Calculated properties

| formula | space group | functional | volume per atom [Å³ per atom] |
|---|---|---|---|
| Hf₄B₄BiS | P6̄m2, No. 187 | r2SCAN | 14 |